DFT-PBEsol predicts that lithium bismuthide in #194 has a mean atomic volume of 21 Å^3/atom.